| Compound | Space group | System | Theory | Remark | Result |
|---|---|---|---|---|---|
| Bi2LaSb2 (001) | Cmcm | 9.5 Å thick film | GGA-PBEsol | doubtful | near-Fermi-level density of states (DOS, window half-width ≈ 0.2 eV) 0.357 states/eV per atom |
| Y3Pt2Ni | P21/m | Sr substituting for Y (next to 1 Ni and 6 Pt), 1 in 12 | DFT-LDA | - | near-Fermi-level density of states (DOS, window half-width ≈ 0.4 eV) 0.640 states/eV per atom |